{"formula": "amorphous InGaZnO4 quenched at 3 K/ps", "case": "O atom (bonded to 2 In and 2 Zn; 3.95 Å from the defect) at interstitial H (charge -1; as a hydroxyl; nearest metals Ga at 2.4 Å, In at 2.5 Å, In at 2.8 Å, In at 3.2 Å and Zn at 3.3 Å)", "xc": "r²SCAN", "remark": "not checked against measurements; a learned potential made the glass; it may ionize in a larger cell; metals trap two of the electrons, and in HSE06 such forms are almost never as stable as charge +1; includes a lasting rearrangement of the glass; without the cell's charged background, about 0.2 eV higher per unit of positive charge; with the core hole its sign may differ", "initial-state chemical shift of the O 1s binding energy from its mean in the defect-free film [eV]": 0.40, "initial-state O 1s core-level binding energy shift relative to the same atom in the defect-free structure [eV]": 0.03}